Calculated properties

With LAK on r2SCAN geometries, we obtain for an In atom (bonded to 6 O; 3.12 Å from the defect) at interstitial H (charge -1; as a hydroxyl; nearest metals In at 2.8 Å, In at 2.8 Å, In at 2.9 Å, In at 3.0 Å and In at 3.1 Å) in In-Ga-Zn oxide (amorphous, 2:1:1 metal atomic ratio) (remark: such values missed their lab check, which had only other elements; a learned potential made the glass; it may ionize in a larger cell; metals trap two of the electrons, and in HSE06 such forms are almost never as stable as charge +1; includes a lasting rearrangement of the glass) a quadrupole coupling constant C_Q of ¹¹⁵In of 343 MHz.
With RPBE//rev-vdW-DF2, we obtain for the elementary step H2O* + O* → 2OH* on RhAl(110) with mixed Al/Rh termination (remark: not checked against measurements) a reaction energy relative to isolated adsorbed species, without coadsorbate interactions of -0.06 eV.
With r2SCAN+rVV10, we obtain for Me2NNH2 adsorbed on bare Cu(111) (undissociated, 1.14 molecules/nm²) a net QTAIM charge of the adsorbate of 0.09 e and a work function change upon adsorption of -1.72 eV.
Calculations on interstitial molybdenum in monoclinic hafnium oxide (total magnetic moment 2 μB for q = +4 and 1 μB for q = +3) with HSE (remark: the spin is unsure; an unsure charge correction; the host also self-traps holes; such barriers missed their lab check, and real ones can be far lower) yield a classical barrier for hole capture at charge state +3 (configuration-coordinate diagram) of 0.36 eV and a Marcus barrier for hole capture in charge state +3 of 0.34 eV.